rev-vdW-DF2 predicts that Sc2STe2 (R-3m) has a V/N of 25.2 Å^3/atom. SG4 gives the Sc-Co-In compound Sc2CoIn8 (P4/mmm, #123) a V/N of 21.1 Å^3/atom. vdW-DF-cx gives CH3Cl3Sn (Pnma, #62) (at p = 3 GPa) a CBM effective mass of 0.70 m₀. r²SCAN+D3(BJ) predicts that ZrTaNbMoS8 (Pmm2) has a lattice parameter a of 3.341 Å, a b-axis length of 12.27 Å, a unit-cell edge length c of 5.820 Å, a mass per unit volume of 4.995 g/cc and a mean NN distance of 2.461 Å. DFT-r2SCAN gives the titanium vanadium silicide Ti2VSi2 (P4/mbm, #127) a spectral reflectance at 589 nm of 50.73 %, an index of refraction n for 589 nm light of 3.323, an extinction coefficient at 589 nm of 2.879, an index of refraction n for 193 nm light of 2.141 and an extinction coefficient at 193 nm of 2.184. WC predicts that the zirconium tantalum nitride Zr4TaN4 (I4/m, #87) (remark: doubtful: it includes the strain energy of another functional's geometry) has a ΔH_f of -1.69 eV atom⁻¹. DFT-r2SCAN predicts that the Co-Pt-Ni-Al compound Co2Pt2NiAl5 (Amm2, #38) (+2.4% [010] uniaxial strain, lateral dimensions fixed) has a calculated electronic band gap of 0.00 eV. vdW-DF gives the Nb-Pt compound NbPt2 (Fd-3m, #227) a min. optical phonon freq. at Γ (imag. as negative) of -72.72 1/cm.